Calculated properties

[r2SCAN on HSE06 geometries] wurtzite aluminum nitride, Pd on the Al site, charge 0, spin 3/2, about C3v symmetry, nucleus: N with 4 Al at 1.88 to 1.90 Å, 4.8 Å from the atom with the most spin, mean of 6 alike (remark: in a test radical the isotropic part was over 25% off the all-electron value): a_iso(¹⁴N) = 0.92 MHz, dipolar hyperfine coupling T of ¹⁴N (A∥ = A_iso + 2T) = 0.35 MHz